First-principles data

Task: estimate the GGA-PBEsol result for Co (space group P63/mmc) (under a constant hydrostatic pressure of 4 GPa, in tension along [2-1-10], other stresses relaxed, stress and strain counted from the hydrostatic state).
Answer: total magnetic moment of the 2-atom cell at a tensile strain of 0% 3.12 μ_B, total magnetic moment of the 2-atom cell at a tensile strain of 1% 3.12 μ_B, total magnetic moment of the 2-atom cell at a tensile strain of 2.5% 3.13 μ_B, total magnetic moment of the 2-atom cell at a tensile strain of 5% 3.15 μ_B, total magnetic moment of the 2-atom cell at a tensile strain of 6.2% 3.16 μ_B and total magnetic moment of the 2-atom cell at a tensile strain of 7.5% 3.18 μ_B

Q: What does r²SCAN give for an ordered alloy with zinc at a site fraction x = 1/8 on the aluminum sublattice of AlN (space group P63mc) (B4 parent lattice, cell formula Al7ZnN8, cell symmetry P3m1, total charge 0, tensile axis [0001], uniaxial stress conditions)?
A: The total magnetic moment of the 16-atom cell at a tensile strain of 0% is 1 μ_B, the total magnetic moment of the 16-atom cell at a tensile strain of 1% is 1 μ_B, the total magnetic moment of the 16-atom cell at a tensile strain of 2.5% is 1 μ_B, the total magnetic moment of the 16-atom cell at a tensile strain of 5% is 1 μ_B, the total magnetic moment of the 16-atom cell at a tensile strain of 7.5% is 1 μ_B and the total magnetic moment of the 16-atom cell at a tensile strain of 10% is 1 μ_B.